DFT results

CdI2-type MgI2 (P-3m1), +1.6% biaxial strain in the (0001) plane, other dimensions held
functional: r2SCAN+rVV10
energy relative to the unstrained structure: 3.321 meV per atom
direction-averaged in-plane stress σ_ip (positive for tension): 0.971 GPa

MgZnF4 (#113), +2% (001) biaxial strain
functional: PET-OMat-S (machine-learned potential)
energy relative to the unstrained structure: 4.029 meV per atom
direction-averaged in-plane stress σ_ip (positive for tension): 2.647 GPa

InGaAl2N4 (#8), -0.8% (001) biaxial strain
functional: PBE
energy relative to the unstrained structure: 1.717 meV per atom
direction-averaged in-plane stress σ_ip (positive for tension): -2.540 GPa

layered lithium cobalt oxide (#166), uniaxially strained by +1.5% along [0001]
functional: LDA
energy relative to the unstrained structure: 0.971 meV per atom
uniaxial stress (tension positive): 3.097 GPa

ZrCo2 (#227), +1.5% equibiaxial strain in (001), other strain components zero
functional: PET-OMat-S (machine-learned potential)
energy relative to the unstrained structure: 6.270 meV per atom
direction-averaged in-plane stress σ_ip (positive for tension): 4.635 GPa

AgCuAl (#12), +3% (001) biaxial strain
functional: EAM (force field)
remark: doubtful: it relaxed to a cell whose proportions differ from the given one's by over 8%
energy relative to the unstrained structure: 9.628 meV per atom
direction-averaged in-plane stress σ_ip (positive for tension): 3.126 GPa

w-aluminum nitride, +2% [11-20] uniaxial strain, lateral dimensions fixed
functional: MEAM (force field)
energy relative to the unstrained structure: 3.928 meV per atom
uniaxial stress (tension positive): 5.681 GPa

Fe2Co2PdNi3 (#25), +3% equibiaxial strain in (001), other strain components zero
functional: EAM (force field)
energy relative to the unstrained structure: 19.68 meV per atom
direction-averaged in-plane stress σ_ip (positive for tension): 8.317 GPa